Calculated properties

- PtMnF<sub>6</sub> (space group R-3, no. 148), (10-11) slab, top layer a half-occupied layer of Mn, then F: r²SCAN+U specific surface energy 0.76 J m-2
- NiNb<sub>2</sub>P (space group P2<sub>1</sub>/m, no. 11), (10-1) slab, top layer P, then Nb: r2SCAN meta-GGA specific surface energy 2.70 J m-2